Calculated properties

* Sr2MnZnO2SeS (P3m1, #156), periodic 1/1 multilayer: r2SCAN meta-GGA electron effective mass m* 0.23 m0
* UNiP2 (P4/nmm, #129): mTASK magnetic moment per atom 0.39 μB per atom
* LaCoGe3 (I4mm): r2SCAN meta-GGA mean density of states in a window of roughly ±0.4 eV centred on EF 0.364 states/eV per atom
* Ag2CuNi (Cmm2, #35), periodic 2/2 multilayer: PET-OMat-S (machine-learned potential) Voigt–Reuss–Hill shear modulus 36.12 GPa, Young's modulus (Voigt–Reuss–Hill average) 98.34 GPa, ν (Hill average) 0.361, speed of sound (longitudinal, polycrystalline) 4.139 km s⁻¹, transverse elastic wave velocity in the polycrystal 1.930 km s⁻¹, Debye temperature ΘD from the average sound velocity 265.5 K
* ZrNb2Cd (P42/mmc, #131): DFT (PBEsol) heat of formation 0.10 eV atom⁻¹
* K2AlInSb2 (Cm, #8), periodic 1/1 multilayer: r2SCAN meta-GGA heat of formation -0.47 eV atom⁻¹
* V2InC (P63/mmc, #194): r2SCAN meta-GGA heat of formation -0.46 eV atom⁻¹
* Ge2AsP (Amm2, #38), periodic 1/1 multilayer: r2SCAN meta-GGA theoretical energy gap 0.00 eV
* PbZnSe2, sheet: MACE-MPA-0 (machine-learned potential) (remark: doubtful: it includes the strain energy of another functional's geometry) heat of formation -0.45 eV atom⁻¹
* Po3AsP (P2/m, #10), periodic 1/1 multilayer: r2SCAN+D3(BJ) average volume per atom 28.8 Å^3/atom
* Ba2RuNbO6 (Fm-3m, #225): r2SCAN meta-GGA ρ 7.041 g cm⁻³, mean nearest-neighbour (NN) spacing 2.178 Å, a 8.106 Å, avg. distance from Ba to its 12 NNs 2.866 Å
* LaAlSe2 (Pm): PET-OMAD-S (machine-learned potential) average volume per atom 24.1 Å^3/atom
* AgIn3SbAsSe2 (Pm, #6), periodic 2/2 multilayer: AM05 (remark: doubtful: it includes the strain energy of another functional's geometry) heat of formation -0.26 eV atom⁻¹
* Nb3Co (Pm-3n, #223): r2SCAN+rVV10 heat of formation -0.01 eV atom⁻¹
* OsCoSn4 (I422, #97): DFT (PBEsol) average volume per atom 18.6 Å^3/atom
* MgZnSbN3 (Cm, #8), periodic 1/1 multilayer: PET-OMat-S (machine-learned potential) Debye temperature ΘD from the average sound velocity 479.6 K